DFT results

Q: What does PET-OMat-S (machine-learned potential) give for the (100) facet of monoclinic FePd$_2$Ni$_4$ in C2/m, #12 (thickness t = 4.2 Å)?
A: The surface energy is 2.00 J/m2.

Q: What does PBEsol give for the (11$\bar{2}$0) facet of rhombohedral Al$_2$AsSb in R3m, #160 (thickness t = 10.5 Å)?
A: The surface energy is 0.64 J/m2.